Formula & Symmetry & System & Method & Result \\
\hline
β-Mg3As2 & P-3m1 & temperature: 300 & Boltzmann equation in r2SCAN+rVV10 & average κ$_{L}$ at 300 K (BTE, r2SCAN) 2.26 W/(m·K); lattice contribution to the thermal conductivity along the least conducting axis at 300 K, calculated by solving the BTE with the r²SCAN functional 2.15 W/(m·K); ratio of maximum to minimum directional lattice thermal conductivity at 300 K from the Boltzmann transport equation with the r2SCAN functional 1.16; mean ratio of phonon line width to phonon frequency at 300 K (DFT-BTE, r2SCAN) 4.03 %; Wigner coherence term as a fraction of the total lattice thermal conductivity at 300 K (r2SCAN, Boltzmann transport) 8.61 % \\
HfMg$_{4}$N$_{4}$ & Cmcm & - & G0W0 from r2SCAN & fast impact-ionisation onset E$_{onset}$ (electrons, G0W0) 8.2 eV; computed G₀W₀ bandgap E$_{g}$ entering the impact ionisation rates 3.23 eV; onset of fast hole impact ionization (II) in one-shot GW 12.5 eV; hot-electron lifetime 15 eV above the conduction band edge (G0W0) 0.78 fs \\
OsRuRe$_{8}$ & Amm2 & - & r2SCAN meta-GGA & R(58.4 nm) from TDDFT 47.6 %; R(30.4 nm) from TDDFT 0.35 %; TD-DFT optical penetration depth δ$_{p}$ at λ = 58.4 nm 3.9 nm; TD-DFT optical penetration depth δ$_{p}$ at λ = 30.4 nm 34.1 nm \\
BeB$_{2}$S$_{4}$ & I$\bar{4}$ & - & r2SCAN meta-GGA & atomic volume 14.2 Å³/atom \\
Ag$_{4}$Pd$_{5}$Sm & Cmmm & - & r2SCAN meta-GGA & r2SCAN resistivity of a square wire of width 8 nm at 300 K 20.8 μΩ cm \\
HfK$_{2}$Te$_{2}$Cl & P$\bar{3}$m1 & - & DFT (PBEsol) & ΔE$_{f}$ -1.24 eV per atom \\
Ta$_{3}$Ti$_{2}$Ca$_{4}$N$_{9}$ & P2/m & - & a learned potential, on a structure that the potential relaxed and DFT didn't & MLIP-relaxed volume (no DFT relaxation) 11.55 Å³/atom; E$_{f}$ (MLIP energy and geometry, not DFT-relaxed) -1.403 eV per atom; machine-learned force field energy above the hull of competing phases (MLFF-optimised geometry, not optimised by DFT) 25 meV atom⁻¹ \\
Cd$_{5}$GeAs$_{2}$S$_{4}$ & P$\bar{4}$m2 & - & r2SCAN meta-GGA & crystallographic density D$_{x}$ 4.97 g/cm3; energy relative to the most stable decomposition products 32 meV atom⁻¹; E$_{coh}$ 2.79 eV per atom; DOS(E$_{F}$) 0.01 per eV per atom \\
Ru$_{3}$Hf$_{3}$As$_{2}$P & P$\bar{6}$2m & spin-orbit: if heavy & Eliashberg theory (on r2SCAN's linear response, with PBEsol's spin-orbit correction) & superconducting transition temperature from isotropic Eliashberg theory 16.2 K; anisotropic Eliashberg Tc with the r2SCAN functional (incl. SOC correction, if any) 16.9 K; electron-phonon coupling constant 2.10; α²F-weighted log-average phonon energy from r2SCAN, including any correction for SOC 8.6 meV; Sommerfeld coefficient γ (r2SCAN, SOC-corrected where applicable) 45.79 mJ/(mol K²); defect-free London length λ$_{L}$ calculated with r2SCAN, including the spin-orbit correction if any 109 nm \\
MoFe2Si5 & P-4n2 & - & r2SCAN meta-GGA & shear modulus of elasticity 124 GPa; Young's modulus of elasticity 299 GPa \\
In$_{11}$Nb$_{2}$S$_{4}$ & P$\bar{3}$m1 & - & r2SCAN meta-GGA & ΔE$_{f}$ -0.46 eV per atom \\
B1 vanadium(IV) carbide & - & - & r2SCAN meta-GGA & magnetization M 0.00 μ_B/atom \\
TlIn3P4 & P-43m & (210) surface & r2SCAN+rVV10 & surface formation energy 0.90 J/m2 \\
Ti2WReN4 & P-6m2 & - & r2SCAN meta-GGA & atomic volume 9.8 Å³/atom \\
InSiSe$_{3}$ & C2/m & - & HSE06, with r2SCAN's spin-orbit correction & computed bandgap of the photodiode absorber 1.81 eV \\
ordered Sr$_{0.5}$Ca$_{0.5}$TiO$_{3}$ & R3 & - & r2SCAN meta-GGA & crystallographic density D$_{x}$ 4.55 g/cm3; E$_{coh}$ 6.46 eV per atom \\
InSc$_{2}$N & P6$_{3}$/mmc & - & phonons alone in r2SCAN, at 300 K & electron λ$_{mfp}$(300 K) 6.6 nm \\
Pt$_{2}$YNa & Fm$\bar{3}$m & - & r2SCAN meta-GGA & computed band gap 0.00 eV \\
Tm15H4O15F11 & P3m1 & - & r2SCAN meta-GGA & ΔE$_{f}$ -3.81 eV per atom \\
NaSnP & P63mc & temperature: 300 & Boltzmann equation in PET-MAD, on a structure that the potential relaxed and DFT didn't & direction-averaged lattice thermal conductivity at 300 K from the phonon BTE with a machine-learning interatomic potential 5.26 W/(m·K); κ$_{ph}$ at 300 K along the most thermally conductive direction, from the BTE using a machine learning potential (MLP) 6.80 W/(m·K); smallest principal value of the MLIP-based BTE lattice thermal conductivity tensor at 300 K 2.19 W/(m·K); lattice thermal conductivity anisotropy ratio κ$_{max}$/κ$_{min}$ at 300 K (BTE, machine-learned potential) 3.10; mean phonon thermal conductivity κ$_{ph}$ at 300 K for isotopically pure material (Boltzmann transport, machine-learned force field) 5.58 W/(m·K); phonon ⟨Γ/ω⟩ at 300 K (MLIP, BTE) 2.80 % \\
Zr$_{2}$Be$_{2}$Ba$_{4}$NaB$_{6}$O$_{18}$ICl$_{2}$ & P4$_{2}$nm & - & DFT (PBEsol) & ΔE$_{f}$ -2.74 eV per atom \\
LiB & Pmma & - & DFT (PBEsol) & atomic volume 14.2 Å³/atom \\
GeAs2Te2Se2 & R-3m & - & r2SCAN+D4 & atomic volume 25.3 Å³/atom \\
BeCN$_{2}$ & I$\bar{4}$2d & - & r2SCANh & magnetization M 0.00 μ_B/atom \\
SnS2 & R-3m & - & HSE06+D3 & atomic volume 21.8 Å³/atom \\
PbSn3Se4 & R3m & - & r2SCAN+rVV10 & ΔE$_{f}$ -0.49 eV per atom \\
Sn$_{2}$Ag$_{3}$Ge$_{3}$P$_{6}$ & I$\bar{4}$3m & - & r2SCAN with the gap of HSE06, with independent particles & 365 nm k value of the film 2.65; refractive index n of the film at 365 nm 3.81 \\
BeTm$_{2}$B$_{3}$C$_{2}$ & Amm2 & - & r2SCAN meta-GGA & ΔE$_{f}$ -0.50 eV per atom \\
ordered Ga$_{0.75}$Al$_{1.25}$O$_{3}$ & P1 & temperature: 300 & Boltzmann equation in r2SCAN & average κ$_{L}$ at 300 K (BTE, r2SCAN) 20.66 W/(m·K); smallest principal value of the lattice thermal conductivity tensor at 300 K calculated with the r²SCAN functional 17.1 W/(m·K); ratio of maximum to minimum directional lattice thermal conductivity at 300 K from the Boltzmann transport equation with the r2SCAN functional 1.45; mean ratio of phonon line width to phonon frequency at 300 K (DFT-BTE, r2SCAN) 0.88 %; Wigner coherence term as a fraction of the total lattice thermal conductivity at 300 K (r2SCAN, Boltzmann transport) 2.50 % \\
MgZr2H6 & P-3m1 & spin-orbit: if heavy & r2SCAN meta-GGA & phonon contribution to the resistivity at T = 300 K along the best-conducting axis 16.76 μΩ cm; electrical resistivity anisotropy ratio (max/min) 824.32; r2SCAN Ziman electron-phonon resistivity at 77 K, SOC-corrected where applicable 3.73 μΩ cm; r2SCAN phonon-limited temperature coefficient of resistivity α at 300 K with any correction for spin-orbit coupling 0.397 % per K; Drude relaxation time at 300 K (r2SCAN, with any spin-orbit correction) 23.4 fs; plasma frequency (r2SCAN, with any SOC correction) 2.88 eV \\
Sn$_{5}$Sb$_{2}$ & R$\bar{3}$m & - & rev-vdW-DF2 & ΔE$_{f}$ 0.04 eV per atom \\
Zr5NbN6 & P-3m1 & no spin & r2SCAN meta-GGA & atomic volume 11.8 Å³/atom \\